PBE gives a (001) slab of α-tin [Fd-3m, no. 227] (H-terminated 11.4 Å slab) an ionization energy of 4.83 eV. r2SCAN+D3(BJ) gives an atomically thin sheet of indium monotelluride [R3m, no. 160] (2 layers thick) (remark: doubtful) an ionization energy of 5.28 eV.